{"compound": "bare CoSi2(111), ending in a Si-Co-Si trilayer", "system": "surface Si atom (bonded to 3 Co and 3 Si, and to O of the adsorbate; 0.1 Å below the adsorbate-free surface's top heavy atom) beside intact adsorbed SiMe3(OH), coverage 0.91 per nm²", "method": "r2SCAN+rVV10", "smallest bonded Si–Co distance [Å]": 2.26, "d_max(Si–Co) [Å]": 2.29, "shortest Si–Si bond length [Å]": 2.56, "longest Si-Si bond distance [Å]": 2.60, "Si–O(ads) bond length [Å]": 1.87}